Crystal & System & Functional & Remark & Length of the shortest aluminum–nitrogen bond [angstrom] & max. Al-N bond distance [angstrom] & Bond length between surface Al and adsorbate Cl [angstrom] \\
\hline
(0001)-oriented AlN with three-quarters of a monolayer of fluorine atoms, referenced to the topmost aluminum layer & surface Al atom (bonded to 3 N, and to Cl of the adsorbate; 1.7 Å below the adsorbate-free surface's top heavy atom) beside reacted SiMe3Cl (split into C3H9Si (on F) and Cl (on Al)), adsorbate coverage of 1.00 per nm² & r²SCAN+rVV10 & the slab has an unscreened polarization field; other products may be lower & 1.88 & 1.91 & 2.14 \\